Calculated properties

DFT (r2SCAN) gives B in an interstitial position (B_{i}) in zinc-blende AlP (space group F-43m) a distance from the B atom to its nearest neighbour, P (charge +3) of 1.96 Å, a distance from the B atom to its nearest neighbour, P (charge +1) of 1.72 Å and a distance from the B atom to its nearest neighbour, P (charge 0) of 2.03 Å.